HSE06 run on Ba-Ni-Cu compound BaNi₂Cu₃ (Cmcm), Mn-for-Ni substitution (Mn_Ni), 1 in 8 (remark: doubtful: it includes the strain energy of another functional's geometry) finished: substitution energy = -1.70 eV
HSE12 run on FrLuS₂ (francium lutetium sulfide) (P6₃/mmc), (112̄0)-oriented surface, 9.9 Å film finished: ionization potential = 4.50 eV